Simulation summary

Within vdW-DF3-opt1, a (100)-oriented orthorhombic BaZnOS surface (Pca2$_{1}$, orthorhombic) (12.5 Å film) (remark: doubtful: it includes the strain energy of another functional's geometry) is found to have a surface energy σ of 0.5 J/m^2.